First-principles data

r2SCAN+rVV10 run on gray tin (Sn), (1 1 1) facet, 7.6 Å layer with hydrogen surface passivation finished: calculated lowest direct bandgap = 0.490 eV; vs experimental value: bulk Sn (α, Fd-3m): band gap = 0.0 eV (0 K)
optB88-vdW run on HfSnO4 (space group No. 65), (1 0 0) facet, t_film = 16.9 Å finished: calculated lowest direct bandgap = 1.206 eV